Computed values

Task: estimate the r2SCAN result for Sc2GaAl2 [P4/mbm].
Answer: ε2 at 3 eV excluding the intraband (Drude) term 12 and ε2 at 5 eV excluding the intraband (Drude) term 9.5

Q: What does r2SCAN give for C2 P1 Zr4 [#63]?
A: The ε2 at 0.5 eV excluding the intraband (Drude) term is 35, the ε2 at 0.75 eV excluding the intraband (Drude) term is 41, the ε2 at 1 eV excluding the intraband (Drude) term is 37, the ε2 at 1.25 eV excluding the intraband (Drude) term is 27, the ε2 at 1.5 eV excluding the intraband (Drude) term is 21 and the ε2 at 2 eV excluding the intraband (Drude) term is 13.

Q: What does r2SCAN give for Ca2 In1 Ir5 Si2 [#127]?
A: The ε2 at 3 eV excluding the intraband (Drude) term is 11 and the ε2 at 5 eV excluding the intraband (Drude) term is 8.0.

Q: What does r2SCAN give for Ca2 Cu1 Ga4 Zn3 [#115]?
A: The ε2 at 0.5 eV excluding the intraband (Drude) term is 40, the ε2 at 0.75 eV excluding the intraband (Drude) term is 34, the ε2 at 1 eV excluding the intraband (Drude) term is 17, the ε2 at 1.25 eV excluding the intraband (Drude) term is 14, the ε2 at 1.5 eV excluding the intraband (Drude) term is 16 and the ε2 at 2 eV excluding the intraband (Drude) term is 13.